formula & case & method & remark & +2/+1 trap level above the Si0.5Ge0.5 valence band edge [eV] & E_CBM(Si0.5Ge0.5) − ε(+2/+1) [eV] & thermodynamic charge-state transition energy (+2/+1) measured from the valence band top of amorphous SiO2 [eV] & E_C − E_t (+2/+1, a-SiO2) [eV] & +2/0 trap level above the Si0.5Ge0.5 valence band edge [eV] & E_CBM(Si0.5Ge0.5) − ε(+2/0) [eV] \\
\hline
V_O near the interface of SiO2 on Si0.5Ge0.5(001), Si0.5Ge0.5 lattice-matched in plane to Si & 4.5 Å deep in the a-SiO2 layer measured from interface 2, bonded to 2 Si & HSE06 & one site in one model; one charge is only metastable; not converged with the cell's size; this method missed its lab check & -0.39 & 1.12 & 4.02 & 3.46 & -1.39 & 2.13 \\